We ran HSE06 + SOC on the junction between AlAsSb (25% Sb) and GaAsSb (12.5% Sb), (001) orientation, at the in-plane lattice constant of GaAs and found that its electron barrier from the first layer into the second is -0.045 eV, its hole barrier from the first layer into the second is -0.304 eV, its calculated first layer's gap is 1.406 eV and its calculated second layer's gap is 1.057 eV.

We ran a dielectric-dependent hybrid + SOC on the junction between β-Al$_{0.25}$In$_{0.5}$Ga$_{1.25}$O$_{3}$ and β-AlGaO$_{3}$, (010) orientation, at the in-plane lattice constant of β-Ga$_{2}$O$_{3}$ and found that its electron barrier from the first layer into the second is 1.398 eV, its calculated first layer's gap is 4.582 eV and its calculated second layer's gap is 6.116 eV.

We ran a dielectric-dependent hybrid + SOC on KNb0.75Sb0.25O3/PbHfO3 on BaTiO3(001) (remark: this method failed a lab check: barrier for electrons) and found that its electron barrier from the first layer into the second is 0.822 eV.

When In0.5625Al0.4375As/InAs0.125P0.875 on InP(001) is calculated with HSE06 + SOC, the electron barrier from the first layer into the second is -0.206 eV, the hole barrier from the first layer into the second is 0.147 eV, the calculated first layer's gap is 1.293 eV and the calculated second layer's gap is 1.234 eV.

We ran a dielectric-dependent hybrid + SOC on the junction between SrSn$_{0.25}$Ti$_{0.75}$O$_{3}$ and NaTa$_{0.75}$Sb$_{0.25}$O$_{3}$, (001) orientation, at the in-plane lattice constant of SrSn$_{0.25}$Ti$_{0.75}$O$_{3}$ (remark: this method failed a lab check: barrier for electrons) and found that its electron barrier from the first layer into the second is 0.227 eV.

We ran a dielectric-dependent hybrid + SOC on Ba0.5Sr0.5GeO3/YGaO3 on SrTiO3(001) (remark: this method failed a lab check: barrier for electrons) and found that its electron barrier from the first layer into the second is 4.235 eV.

When the junction between In$_{0.3125}$Al$_{0.625}$Ga$_{0.0625}$Sb and AlSb, (001) orientation, at the in-plane lattice constant of GaSb is calculated with HSE06 + SOC, the electron barrier from the first layer into the second is 0.002 eV, the hole barrier from the first layer into the second is 0.259 eV, the calculated first layer's gap is 1.195 eV and the calculated second layer's gap is 1.456 eV.

When the junction between SiGe (87.5% Ge) and Si$_{0.78125}$Ge$_{0.15625}$Sn$_{0.0625}$, (001) orientation, at the in-plane lattice constant of Si$_{0.25}$Ge$_{0.75}$ is calculated with HSE06 + SOC, the electron barrier from the first layer into the second is -0.480 eV, the hole barrier from the first layer into the second is 0.405 eV, the calculated first layer's gap is 0.856 eV and the calculated second layer's gap is 0.782 eV.